We ran DFT (r2SCAN) on orthorhombic SnPb3STeSe2 (Pmm2) and found that its mixing energy relative to SnPb3STe3 and SnPb3SSe3 in the Pmm2 structure is 12.34 meV/atom.